{"formula": "rhombohedral Ga₁₁Cu₆Ba₂", "sg": "#166", "xc": "DFT-r2SCAN", "density [g/cm3]": 7.10, "cohesive energy of the solid [eV/atom]": 3.25, "DOS at E_F [per eV per atom]": 0.339}
{"formula": "orthorhombic FeLuSi₂", "sg": "#63", "xc": "DFT-r2SCAN", "density [g/cm3]": 7.46, "signed distance to the hull of all other phases (positive above) [meV/atom]": 64, "cohesive energy of the solid [eV/atom]": 5.12, "DOS at E_F [per eV per atom]": 0.26}
{"formula": "rhombohedral PtSi₂As₄", "sg": "#148", "xc": "r2SCAN+rVV10", "density [g/cm3]": 6.24, "signed distance to the hull of all other phases (positive above) [meV/atom]": 18, "cohesive energy of the solid [eV/atom]": 4.30}
{"formula": "rhombohedral VScAsSe₂", "sg": "#160", "xc": "r2SCAN+rVV10", "density [g/cm3]": 5.19, "signed distance to the hull of all other phases (positive above) [meV/atom]": 233, "cohesive energy of the solid [eV/atom]": 4.63, "DOS at E_F [per eV per atom]": 0.31}
{"formula": "monoclinic SbAs", "sg": "#12", "xc": "r2SCAN+rVV10", "density [g/cm3]": 5.97, "cohesive energy of the solid [eV/atom]": 2.91, "DOS at E_F [per eV per atom]": 0.067, "lab value": "SbAs (allemontite, R-3m): density = 6 g/cm³"}
{"formula": "tetragonal Os₂V", "sg": "#141", "xc": "DFT-r2SCAN", "density [g/cm3]": 17.22, "signed distance to the hull of all other phases (positive above) [meV/atom]": 98, "cohesive energy of the solid [eV/atom]": 7.10, "DOS at E_F [per eV per atom]": 0.76}
{"formula": "trigonal Os₂Mn₄O₉", "sg": "#165", "xc": "r2SCAN+U", "density [g/cm3]": 7.31}
{"formula": "Ir5Bi", "sg": "P-1", "xc": "DFT-r2SCAN", "density [g/cm3]": 17.72, "signed distance to the hull of all other phases (positive above) [meV/atom]": 50, "cohesive energy of the solid [eV/atom]": 6.28, "DOS at E_F [per eV per atom]": 0.73}
{"formula": "triclinic Mo₂Cu₃O₉", "sg": "#2", "xc": "r2SCAN+U+rVV10", "density [g/cm3]": 4.86, "signed distance to the hull of all other phases (positive above) [meV/atom]": 29}
{"formula": "orthorhombic NiYCaF₇", "sg": "#31", "xc": "r2SCAN+U", "density [g/cm3]": 4.08, "signed distance to the hull of all other phases (positive above) [meV/atom]": 57}
{"formula": "cubic Zn₂MnTi₃C", "sg": "#227", "xc": "DFT-r2SCAN", "density [g/cm3]": 5.87, "signed distance to the hull of all other phases (positive above) [meV/atom]": 24, "cohesive energy of the solid [eV/atom]": 4.43, "DOS at E_F [per eV per atom]": 0.57}
{"formula": "monoclinic Li₄O₃", "sg": "#12", "xc": "DFT-r2SCAN", "density [g/cm3]": 2.13, "signed distance to the hull of all other phases (positive above) [meV/atom]": 21, "cohesive energy of the solid [eV/atom]": 3.82}
{"formula": "monoclinic TiFe₂BaO₆", "sg": "#15", "xc": "r2SCAN+U", "density [g/cm3]": 4.84, "signed distance to the hull of all other phases (positive above) [meV/atom]": 52}
{"formula": "tetragonal ZrLa₃N₄", "sg": "#142", "xc": "DFT-r2SCAN", "density [g/cm3]": 7.08, "signed distance to the hull of all other phases (positive above) [meV/atom]": 24, "cohesive energy of the solid [eV/atom]": 6.20, "DOS at E_F [per eV per atom]": 0.22}
{"formula": "orthorhombic CoZnSr₂O₄", "sg": "#26", "xc": "r2SCAN+U", "density [g/cm3]": 5.12, "signed distance to the hull of all other phases (positive above) [meV/atom]": 111}
{"formula": "monoclinic Ge₂S₄F", "sg": "#14", "xc": "DFT-r2SCAN", "density [g/cm3]": 2.76, "signed distance to the hull of all other phases (positive above) [meV/atom]": 12, "cohesive energy of the solid [eV/atom]": 3.66}
{"formula": "monoclinic Sc₂PdO₄", "sg": "#14", "xc": "DFT-r2SCAN", "density [g/cm3]": 5.33, "signed distance to the hull of all other phases (positive above) [meV/atom]": 67, "cohesive energy of the solid [eV/atom]": 6.22}
{"formula": "W2CrCu3", "sg": "P63/mmc", "xc": "DFT-r2SCAN", "density [g/cm3]": 13.06, "signed distance to the hull of all other phases (positive above) [meV/atom]": 324, "cohesive energy of the solid [eV/atom]": 4.86, "DOS at E_F [per eV per atom]": 0.58}
{"formula": "CuPtS2", "sg": "P2/m", "xc": "r2SCAN+rVV10", "density [g/cm3]": 7.67, "signed distance to the hull of all other phases (positive above) [meV/atom]": 74, "cohesive energy of the solid [eV/atom]": 4.43, "DOS at E_F [per eV per atom]": 0.11}
{"formula": "hexagonal CdTi₃B₄", "sg": "#187", "xc": "DFT-r2SCAN", "density [g/cm3]": 5.54, "signed distance to the hull of all other phases (positive above) [meV/atom]": 32, "cohesive energy of the solid [eV/atom]": 5.82, "DOS at E_F [per eV per atom]": 0.26}
{"formula": "monoclinic MoPtAg₂Te₆", "sg": "#11", "xc": "r2SCAN+rVV10", "density [g/cm3]": 8.02, "signed distance to the hull of all other phases (positive above) [meV/atom]": 131, "cohesive energy of the solid [eV/atom]": 3.46, "DOS at E_F [per eV per atom]": 0.46}
{"formula": "ReO3-type AlF₃", "xc": "r2SCAN+rVV10", "density [g/cm3]": 3.02, "cohesive energy of the solid [eV/atom]": 5.49, "lab value": "AlF3 (R-3c): cohesive energy = 2067.5 kJ/mol (298 K, standard enthalpy of atomisation); AlF3 (trigonal, R-3c): density = 3.1 g/cm³"}
{"formula": "NbB", "sg": "I41/amd", "xc": "DFT-r2SCAN", "density [g/cm3]": 7.54, "signed distance to the hull of all other phases (positive above) [meV/atom]": 22, "cohesive energy of the solid [eV/atom]": 7.14, "DOS at E_F [per eV per atom]": 0.27, "lab value": "NbB (δ, CrB type, Cmcm): density = 7570 kg/m³"}
{"formula": "cubic HfTh₃O₈", "sg": "#221", "xc": "DFT-r2SCAN", "density [g/cm3]": 10.16, "cohesive energy of the solid [eV/atom]": 7.89}